Computed values

CuAu-type NiPt
functional: EAM (force field)
lowest zone-center optical phonon frequency (negative if imaginary): 166.7 cm-1

ScSe2Tl (R-3m), ε = -3.6% along [0001], all other strain components zero
functional: DFT (PBEsol)
lowest zone-center optical phonon frequency (negative if imaginary): 58.52 cm-1

half-Heusler PtSbSc
functional: MACE-MPA-0 (machine-learned potential)
lowest zone-center optical phonon frequency (negative if imaginary): 145.1 cm-1

As2Ge2S2Te3 (Cm)
functional: PET-OMat-S (machine-learned potential)
lowest zone-center optical phonon frequency (negative if imaginary): -147.1 cm-1

AlNi2W (Fm-3m), P = 12 GPa
functional: EAM (force field)
lowest zone-center optical phonon frequency (negative if imaginary): 212.0 cm-1

Hg2Zn3S3Se2 (R3m)
functional: PET-MAD-S 1.6 (machine-learned potential)
lowest zone-center optical phonon frequency (negative if imaginary): 21.31 cm-1

AlYO3 (P3m1), at 6 GPa
functional: PET-OMAD-S+D3(BJ) (machine-learned potential)
lowest zone-center optical phonon frequency (negative if imaginary): 158.3 cm-1

ordered Hf0.25Ti0.75Si2 (C222)
functional: PET-MAD-S 1.6 (machine-learned potential)
lowest zone-center optical phonon frequency (negative if imaginary): 115.7 cm-1